r²SCAN+D3(BJ) run on Sn3TeSe8 [R-3m], +1.5% shear deformation between [11-20] and [0001] finished: density of electronic states g(E) within roughly 0.4 eV on either side of the Fermi level = 0.115 states/eV per atom, strain energy = 0.150 meV per atom, shear stress = 0.122 GPa